Simulation summary

r2SCAN+U gives orthorhombic CrMnMg<sub>14</sub>O<sub>16</sub> (space group Pmmm, No. 47) (remark: has imaginary modes) a most imaginary phonon frequency of -64 cm-1, a highest phonon frequency of 689 cm-1 and a highest longitudinal phonon frequency at gamma of 688 cm-1.